Simulation summary

| compound | space group | system | method | remark | result |
|---|---|---|---|---|---|
| GaN | - | pair made of a gallium vacancy defect and interstitial fluorine, net spin 1 μB at charge +1 and 2 μB at charge 0 | r2SCAN meta-GGA | the spin is unsure; may be a broken-symmetry spin state; the same atoms are lower as another defect; such energies were too low in their lab check | vertical luminescence energy for conduction-band electron capture, initial defect charge +1 1.54 eV; vertical electron photoionization energy of the defect in charge state 0 2.22 eV; vertical photoluminescence energy for hole capture at charge 0 0.15 eV; vertical absorption energy for exciting a valence band electron to the defect at charge +1 0.83 eV |
| monoclinic HfO2 | P21/c | Nb on Hf's site next to interstitial H, net spin 0 μB at charge 0 and 1 μB at charge -1 | HISS | the host also self-traps holes; such values missed their lab check | vertical photoluminescence energy for hole capture at charge -1 3.75 eV; vertical absorption energy for exciting a valence band electron to the defect at charge 0 5.72 eV |
| 4H-SiC | P6₃mc, hexagonal | pair made of substitutional phosphorus on the carbon site and interstitial hydrogen, on the quasi-cubic site of C, net spin 1 μB at charge +1 and 0 μB at charge 0, in a metastable form at charge +1 | HSE06 hybrid DFT | one charge is never the lowest (negative U); such energies were too low in their lab check | vertical luminescence energy for conduction-band electron capture, initial defect charge +1 1.97 eV; vertical absorption energy for exciting a valence band electron to the defect at charge +1 1.17 eV |
| monoclinic ZrO2 | P21/c | Ti on Zr's site, net spin 0 μB at charge 0 and 1 μB at charge -1 | HSE06 hybrid DFT | the host also self-traps holes; such energies were too low in their lab check | vertical photoluminescence energy for hole capture at charge -1 2.71 eV; vertical absorption energy for exciting a valence band electron to the defect at charge 0 4.79 eV |